{"compound": "rearranged form of amorphous SiO2 with F", "system": "one impact of a neutral 15 eV Ar atom, incident along the normal, on a line that passes 0.56 Å from F 1.4 Å below the top and 0.92 Å from Si 2.3 Å below the top, slab at 0 K, at the moment of the greatest force on the projectile", "method": "PBEsol on r2SCAN geometries", "remark": "not checked against measurements; one trajectory, not a mean; a learned potential made the glass", "potential energy change ΔE_pot from the resting slab and far-off projectile [eV]": 5.09}
{"compound": "bare RuAl(110)", "system": "surface Ru atom (bonded to 6 Al and 4 Ru, and to C and Ga of the adsorbate; 0.2 Å above the adsorbate-free surface's top heavy atom) beside intact adsorbed GaEt3, coverage 1.00 per nm²", "method": "r2SCAN+rVV10", "remark": "partly dissociated, with a bond stretched by over 18%; at best metastable, as a reacted form is lower", "length of the shortest ruthenium–aluminum bond [angstrom]": 2.58, "distance from Ru to its farthest bonded Al neighbor [angstrom]": 2.72, "minimum bond distance r_min(Ru–Ru) [angstrom]": 2.89, "longest Ru–Ru bond length [angstrom]": 3.12, "d(Ru–C_ads) [angstrom]": 2.28, "d(Ru–Ga_ads) [angstrom]": 2.53}